Simulation summary

transition-state theory with Eckart tunneling on r2SCAN-D4//ωB97X-D3(BJ) predicts that the gas-phase oxidative addition Ru(tmm)(CO)2 + CH3CH2I → Ru(C2H5)(tmm)I(CO)2 (tmm: trimethylenemethane) (remark: the same calculation in ωB97M-V missed its lab check on rates; may be far slower at low pressure; backside and radical paths weren't searched) has a log₁₀[k∞(100 °C)/(cm³ molec⁻¹ s⁻¹)] of -21.9, a log₁₀[k∞(200 °C)/(cm³ molec⁻¹ s⁻¹)] of -20.5, a log₁₀[k∞(300 °C)/(cm³ molec⁻¹ s⁻¹)] of -19.6 and a log₁₀[k∞(400 °C)/(cm³ molec⁻¹ s⁻¹)] of -18.9.
ωB97M-V/SMD//B3LYP-D4 predicts that the aqueous Ge–O cleavage reaction between F⁻ and GeF3-OSiH3 (a molecular model of the oxide of SiGe) (3 additional explicit water molecules, 1 M etchant, associative mechanism) (remark: this method missed its lab check; no saddle was found, so a constrained structure stands in for it) has an electronic energy of TS1 (Ge–O bond formation and H transfer) relative to the separated reactants of -25.9 kJ/mol.
HSE06 ΔSCF gives an O atom (bonded to 1 Al at 1.84 Å and 2 Zr at 2.06 to 2.10 Å; 1.7 Å from the defect's centre; 1.3 Å into the amorphous ZrO2 from the interface) at an O vacancy (charge +2; 1.7 Å into the amorphous ZrO2 from the interface) in a stack of amorphous ZrO2 on amorphous Al2O3 (remark: atoms' shifts narrowly missed their lab check; one small model of the interface; includes a wider rearrangement of the stack) an O 1s BE shift vs. the same atom without the defect of 0.30 eV.
DD-PBE0 on HSE06 geometries predicts that Au replacing Si (AuSi) in low quartz (SiO2) (charge 0, spin 1/2, about C1 symmetry, nucleus: O with 2 Si at 1.61 to 1.63 Å, 2.46 Å from the atom with the most spin) has an isotropic ¹⁷O HFCC of -0.85 MHz, a ¹⁷O anisotropic hfi parameter (A∥ − a)/2 of -6.14 MHz, a CQ(¹⁷O) of -4.89 MHz and a Voronoi spin population of the atom of 0.031 electrons.
rev-vdW-DF2 gives EtSH adsorbed on bare Ru(0001) (coverage 0.99 per nm², intact) (remark: the same calculation in r2SCAN+rVV10 missed its lab check; at best metastable, as a reacted form is lower in r2SCAN+rVV10) an adsorption energy (negative if bound) of -1.72 eV.
LAK on r2SCAN geometries gives an O atom (bonded to 2 In, 1 Ga and 1 Zn; 3.16 Å from the defect) at an O vacancy holding two H (charge 0; as two H on metals; the missing O was bonded to 1 Ga and 3 Zn; nearest metals Zn at 1.7 Å, Zn at 1.9 Å, Zn at 2.5 Å, Ga at 3.1 Å and In at 3.4 Å) in InGaZnO4 in the amorphous state (remark: such values missed their lab check; a learned potential made the glass) a ¹⁷O QCC (C_Q) of 2.67 MHz.
r2SCAN meta-GGA predicts that interstitial hydrogen in amorphous indium gallium zinc oxide (In:Ga:Zn = 3:1:2) (168-atom cell, configuration 3, Fermi energy at the conduction band edge, ½H2 reference) (remark: a learned potential made the glass; not checked against measurements; the trap may ionise in a larger cell) has a formation energy at the energetically preferred site for a hydroxyl beside a pair of trapped electrons, net charge -1 of 0.30 eV.
rev-vdW-DF2 gives the reaction TiBr* → Ti* + Br* on Si-terminated C54-TiSi2(111) precovered with 8.8 Si per nm² (surface cell area 1.36 nm²) (remark: this method puts whole depositions too far uphill) a reaction energy relative to isolated adsorbed species, without coadsorbate interactions of 0.82 eV.